Calculated properties

formula	symmetry	system	measured	functional	remark	result
GaInO3	C2/m	-	-	DFT-PBEsol	doubtful	hole mass (harmonic mean over directions) 0.628 m_e
ordered PbHf0.5Zr0.5O3	I4/m	-	-	DFT-PBEsol	-	hole mass (harmonic mean over directions) 0.733 m_e
AgAuS	Cmcm	-	-	DFT-PBEsol	doubtful: the gap is so narrow that the bands may be inverted	hole mass (harmonic mean over directions) 0.085 m_e
brookite titania	Pbca	-0.5% biaxial strain parallel to (001)	unstrained TiO2 (anatase, I41/amd): hole mass = 0.8 m_e (298 K)	DFT-PBE	-	hole mass (harmonic mean over directions) 1.456 m_e
Sr2PbZrO6	Fm-3m	-	-	DFT-r2SCAN	doubtful	hole mass (harmonic mean over directions) 1.294 m_e
Sc2LuAlO6	R3	-	-	DFT-PBE	doubtful	hole mass (harmonic mean over directions) 2.117 m_e
SrPbHf2O6	Amm2	-	-	DFT-PBEsol	-	hole mass (harmonic mean over directions) 0.645 m_e
ordered Mg0.4Zn0.6O	Imm2	-	-	DFT (LDA)	-	hole mass (harmonic mean over directions) 1.198 m_e
ordered TiSn0.5Si0.5O4	Pmmm	under 16 GPa pressure	-	DFT-r2SCAN	-	hole mass (harmonic mean over directions) 1.758 m_e
In4Ga2Se5S	-	sheet	-	DFT-PBEsol	doubtful	hole mass (harmonic mean over directions) 2.670 m_e
CaPbZrTiO6	Pmm2	-	-	DFT-PBEsol	-	hole mass (harmonic mean over directions) 0.535 m_e; shear modulus (Hill average) 38.05 GPa; Young's modulus (Hill average) 102.4 GPa
Rb5CuSe3	P-62m	-	-	DFT-PBE	doubtful	hole mass (harmonic mean over directions) 2.740 m_e
Pb2ZrTiO6	Pmm2	-2.25% biaxial strain in the (100) plane, other dimensions held	-	DFT-PBE	doubtful	hole mass (harmonic mean over directions) 0.683 m_e
LuLaMgS4	I4mm	-	-	r2SCAN+rVV10	-	hole mass (harmonic mean over directions) 0.763 m_e
beta-trisilicon tetranitride	-	-1% uniaxial strain parallel to [0001]	-	GFN1-xTB (tight binding)	-	hole mass (harmonic mean over directions) 1.725 m_e; energy relative to the unstrained cell 1.164 meV/atom; uniaxial stress, positive in tension -3.303 GPa
HgZn3S2Te2	P3m1	-	-	PBEsol+D3	doubtful: the gap is so narrow that the bands may be inverted	hole mass (harmonic mean over directions) 0.222 m_e